cubic ScAg2In (space group Fm-3m, cubic), Cu on the Ag site, 1 in 16; r2SCAN; cell length a: 6.719 Å; mean dopant-site bond length (CN = 8): 2.839 Å; atomic volume change ΔΩ/Ω0: -0.918 %
tetragonal TiNi2Al5 (space group I4/mmm, tetragonal); r2SCAN; cell length a: 3.916 Å; unit-cell parameter c: 14.26 Å; crystal density: 4.559 g/cm³; average nearest-neighbor distance: 2.496 Å; minimum atomic pair distance r_min: 2.405 Å